Calculated properties

At the DFT (PBEsol) level, hexagonal diamond silicon (P63/mmc, #194) shows a Debye temperature derived from elastic moduli of 616.9 K. In the lab, Si (Fd-3m) shows a Debye temperature of 640 K (bulk value).

According to DFT (PBEsol), tetragonal ordered Si0.5Ge0.25Sn0.25 (P-4m2, #115) (-2% biaxial strain in the (001) plane) has a Debye temperature derived from elastic moduli of 375.1 K.

At the DFT (PBEsol) level, tetragonal ordered Ga0.5In0.5N (P-4m2, #115) shows a Debye temperature derived from elastic moduli of 466.0 K.

According to DFT (PBEsol), tetragonal C1 O4 Zr1 (I41/amd, #141) has a Debye temperature derived from elastic moduli of 750.1 K.